Simulation summary

Crystal & Space group & Functional & Remark & Energy of formation [eV/atom] \\
\hline
Cd2Br5Cl & C2 & DFT-PBEsol & - & -0.8 \\
Fr$_{2}$AgBiBr$_{3}$Cl$_{3}$ & Fmm2 & PET-MAD-S 1.6 (machine-learned potential) & - & -1.5 \\
Cs$_{3}$PS$_{3}$ & R3m & BLYP & doubtful: it relaxed to a cell whose proportions differ from the given one's by over 8% & -1.1 \\
La2TaNbSe8 & C2 & r2SCAN+SOC & doubtful: it includes the strain energy of another functional's geometry & -1.4 \\
CdCo3O4 & R3m & DFT (LDA) & not the ground state; doubtful: it includes the strain energy of another functional's geometry & -0.8 \\
W$_{8}$Pd & I4/mmm & DFT-HSE06 & - & 0.2 \\
La5YAu4In2 & I4mm & DFT-r2SCAN & - & -0.8 \\
Nb$_{3}$S$_{3}$SeTe$_{2}$ & Cm & HSE06+D3(BJ) & doubtful: it includes the strain energy of another functional's geometry & -0.9 \\